{"compound": "Fe2Co3Pt3", "space_group": "P4mm, no. 99", "method": "PW91", "total magnetic moment per atom [μB per atom]": 1.44}
{"compound": "SnMgO2", "space_group": "P4/nmm", "method": "DFT (LDA)", "atomic volume [Å3/atom]": 13.9}
{"compound": "TaSi3C4", "space_group": "P3m1, no. 156", "method": "DFT (r2SCAN)", "remark": "doubtful: it includes the strain energy of another functional's geometry", "heat of formation [eV per atom]": -0.14}
{"compound": "Ga7N2P3As2", "space_group": "Imm2, no. 44", "method": "PET-OMat-S (machine-learned potential)", "heat of formation [eV per atom]": -0.24}
{"compound": "AgAl", "space_group": "R-3m, no. 166", "method": "DFT-PBEsol", "electronic density of states near the Fermi level (within about 0.2 eV) [states/eV per atom]": 0.322, "Fermi-surface average of v_F [10⁵ m/s]": 9.974}
{"compound": "Fe2Rh3In", "space_group": "P-3m1, no. 164", "system": "-0.5% biaxial strain in the (11-20) plane", "method": "DFT-PBEsol", "a-axis lattice constant [Å]": 4.276, "lattice parameter c [Å]": 5.296, "theoretical density [g/cm^3]": 10.55, "average nearest-neighbour interatomic distance [Å]": 2.566, "minimum distance from Rh to its nearest neighbors [Å]": 2.534, "longest Rh bond length in the first coordination shell [Å]": 3.183}
{"compound": "Ni2SSe", "space_group": "P3m1, no. 156", "method": "SevenNet-0 (machine-learned potential)", "heat of formation [eV per atom]": -0.35}
{"compound": "WMoSSe3", "space_group": "P3m1", "system": "+3% shear strain between [1-100] and [11-20]", "method": "DFT-PBE", "computed direct band gap [eV]": 1.422}
{"compound": "ZrSnHf2Si4O16", "space_group": "Immm, no. 71", "system": "-2.4% biaxial strain in the (001) plane", "method": "r²SCAN+D3(BJ)-ATM", "computed direct band gap [eV]": 2.975}
{"compound": "NaGaSe2", "system": "nanosheet, on the lattice of InGaSe2", "method": "DFT-PBEsol", "electronic density of states near the Fermi level (within about 0.2 eV) [states/eV per atom]": 1.270}
{"compound": "alpha-LiAlO2", "space_group": "R-3m, no. 166", "method": "HSE06@PBE", "computed direct band gap [eV]": 8.103}
{"compound": "Sr2ZrTiO6", "space_group": "I4/m, no. 87", "method": "DFT-PBE", "heat of formation [eV per atom]": -3.21}
{"compound": "CoAg", "space_group": "P-6m2, no. 187", "method": "EAM (force field)", "atomic volume [Å3/atom]": 14.3}
{"compound": "Rb2HgCrF6", "space_group": "Fm-3m", "method": "DFT-PBE", "computed bandgap [eV]": 0.00}
{"compound": "Au3Ag3Sb2", "space_group": "P-6m2, no. 187", "method": "PET-OMat-S (machine-learned potential)", "VRH shear modulus G [GPa]": 5.84, "VRH Young's modulus [GPa]": 17.14, "c11 [GPa]": 84.35, "c12 [GPa]": 82.61, "c13 [GPa]": 85.19, "c33 [GPa]": 123.5}
{"compound": "SrSn2O3", "space_group": "P4/nmm, no. 129", "method": "DFT (LDA)", "electronic density of states near the Fermi level (within about 0.4 eV) [states/eV per atom]": 0.248}
{"compound": "SnSi2O6", "space_group": "C222, no. 21", "method": "DFT-PBE", "computed direct band gap [eV]": 3.187}
{"compound": "SnSi5", "space_group": "P3m1, no. 156", "system": "-1.2% biaxial strain in the (0001) plane", "method": "PET-OMAD-S (machine-learned potential)", "lowest zone-center optical phonon frequency (negative if imaginary) [cm^-1]": 52.54}
{"compound": "MgCdCl4", "system": "sheet, +2% uniaxial strain in its plane, at right angles to a shortest lattice vector", "method": "HSE06@PBE", "computed bandgap [eV]": 5.81}
{"compound": "Rb2Pd3Se4", "space_group": "Fddd, no. 70", "system": "+1% uniaxial strain along [010], other dimensions held", "method": "hybrid DFT (HSE06)", "computed bandgap [eV]": 1.72}
{"compound": "KNaTa2S6", "space_group": "P4/mmm", "method": "DFT (r2SCAN)", "lowest zone-center optical phonon frequency (negative if imaginary) [cm^-1]": -73.76}
{"compound": "InGaZnO4", "space_group": "R3m, no. 160", "system": "-4.5% uniaxial strain along [0001]", "method": "DFT (LDA)", "strain energy [meV/atom]": 13.76, "uniaxial normal stress (compression negative) [GPa]": -8.359}
{"compound": "WNb3S8", "space_group": "P-6m2, no. 187", "system": "+1% biaxial strain in the (0001) plane", "method": "DFT (r2SCAN)", "computed bandgap [eV]": 0.00}
{"compound": "WMoAl10", "space_group": "P312", "system": "-1% biaxial strain in the (0001) plane", "method": "DFT-PBE", "atomic volume [Å3/atom]": 15.2}
{"compound": "Sr2TiSnO6", "space_group": "Pmm2, no. 25", "method": "hybrid DFT (HSE06)", "computed direct band gap [eV]": 4.419}
{"compound": "SnC", "space_group": "P6_3mc, no. 186", "system": "+1.5% uniaxial strain along [1-100]", "method": "WC", "computed direct band gap [eV]": 0.812}
{"compound": "GeSi2O6", "space_group": "C222, no. 21", "system": "-2.25% uniaxial strain along [001]", "method": "DFT-PBEsol", "atomic volume [Å3/atom]": 14.6}
{"compound": "Sr2HfZrO6", "space_group": "Pmm2, no. 25", "system": "at 9 GPa", "method": "DFT-PBEsol", "atomic volume [Å3/atom]": 13.3}
{"compound": "InAl2As2Sb", "space_group": "Imm2, no. 44", "system": "on the lattice of GaAl2As2Sb", "method": "SCAN", "computed bandgap [eV]": 0.76}
{"compound": "AgCu3OS", "space_group": "R3m, no. 160", "method": "PBE+U+D3", "harmonic average of the effective mass of holes over crystal directions [mₑ]": 0.553, "VRH shear modulus G [GPa]": 7.05, "VRH Young's modulus [GPa]": 20.38, "c11 [GPa]": 67.89, "c12 [GPa]": 50.85}
{"compound": "K2TaSbO6", "space_group": "P4/mmm, no. 123", "method": "MACE-MPA-0 (machine-learned potential)", "remark": "without LO-TO splitting", "highest Γ-point phonon frequency [cm^-1]": 771}
{"compound": "Cd6PAs3", "space_group": "R-3m, no. 166", "method": "PET-OMAD-S (machine-learned potential)", "c44 [GPa]": 14.86}